First-principles data

The band of the bend of OH bonded to Si (one mode per cell) at the reacting site after the step O-HfCl3* + MeOH → O-HfCl2(OMe)* + HCl (earlier: HfCl4 binds at O-H and loses Cl as HCl) on hydroxylated (101) face of α-cristobalite SiO2 with 4.9 OH nm⁻² present as single silanols (lateral cell size 1.6 nm²) was studied in r²SCAN+rVV10 (remark: the product may have lower forms), where its fraction of the band's vibrational character from the assigned motion equals 67 %.